Calculated properties

Within HSE, a Pb atom occupying a Si site in melt-quenched amorphous Si3N4 (remark: this method failed its lab check in oxides; a learned potential made the glass; the carrier often lies away from the defect) is found to have a standard deviation over sites of the transition level above valence band (+1/0) of 0.17 eV.
Ga on Al's site in amorphous Al3O3N was studied in HSE (remark: this method failed its lab check in oxides; a learned potential made the glass; often metastable), where its standard deviation over sites of the transition level above valence band (0/-1) equals 0.44 eV.